Calculated properties

formula, system, method, remark, result
"N-doped ZnSe (F-43m, 3.4×10²⁰ cm⁻³, 1.56% of Se sites substituted)", "regularly spaced neutral dopants, constrained to the pristine r2SCAN cell, no SO coupling", LAK on r2SCAN geometries, not checked against measurements, number of mobile holes per impurity atom 1
polar orthorhombic (space group No. 29) HfO2 co-substituted with Y (6.25% of cation sites) and Ce (3.12% of cation sites) plus compensating O-site vacancies (1.56% of O sites), "zero pressure, one Hf29Y2CeO63 SQS", PBEsol, -, "mean strain-clamped static permittivity, electronic plus ionic 23.1; static dielectric constant for E ∥ a (long axis), clamped cell 20.5; static relative permittivity ε_r along the b axis at constant strain 24.7; static dielectric constant parallel to the polarization axis c at constant strain 23.9"
"NiCl2* → NiCl* + Cl* on I-precovered, Si-terminated NiSi2(111) (6.1 I/nm²)", periodic surface cell of 1.15 square nanometres, rev-vdW-DF2, this method missed its lab check on clean surfaces' barriers; a bond is so stretched that an adsorbate may be little more than its pieces; further bonds break past the saddle, E_a from the adsorbed reactant 0.08 eV
β-Si3N4(10-10) with NH2 and NH coverages of 4.5 and 4.5 nm⁻², "etch step (*N)2SiF2 + HCl(g) → (*N)SiClF2 + *NH (HCl breaking the Si-N back bond; once the site has reacted with 1 HF), lateral cell size: 1.32 nm²", r2SCAN+rVV10, -, ZPE correction to the reaction energy (separated reactants → product) 0.14 eV